First-principles data

According to r2SCAN with semicore states, a Ga atom (bonded to 4 O at 1.80 to 1.93 Å) in amorphous oxide of In and Ga in the atomic ratio 1:5 (no defects, quench #8) (remark: such values missed their lab check; a learned potential made the glass) has a ⁷¹Ga quadrupolar coupling constant C_Q of -29.0 MHz.

At the LAK on r2SCAN geometries level, a Ga atom (bonded to 4 O at 1.83 to 1.89 Å) (the lower in coupling of 2 such) in amorphous oxide of Ga and Zn in the atomic ratio 5:1 (no defects, quench #3) (remark: such values missed their lab check; a learned potential made the glass) shows a ⁷¹Ga quadrupolar coupling constant C_Q of 12.1 MHz.

According to HSE06 on r2SCAN geometries, a Ga atom (bonded to 4 O; 2.00 Å from the defect) at an O vacancy (charge +2; the missing O was bonded to 2 Ga and 1 Zn; nearest metals Ga at 2.0 Å, Ga at 2.3 Å, Zn at 2.5 Å, Ga at 3.1 Å and Ga at 3.4 Å) in amorphous oxide of Ga and Zn in the atomic ratio 2:1 (remark: such values missed their lab check; a learned potential made the glass; includes a lasting rearrangement of the glass) has a ⁷¹Ga quadrupolar coupling constant C_Q of 22.0 MHz.

At the LAK on r2SCAN geometries level, a Ga atom (bonded to 5 O; 3.77 Å from the defect) at an O vacancy holding two H (charge +2; as one H on metal and a hydroxyl; the missing O was bonded to 3 Ga; nearest metals Ga at 1.8 Å, Ga at 1.8 Å, Ga at 2.3 Å, Ga at 2.9 Å and Ga at 3.3 Å) in Ga2O3 in the amorphous state (remark: such values missed their lab check; a learned potential made the glass) shows a ⁷¹Ga quadrupolar coupling constant C_Q of -10.6 MHz.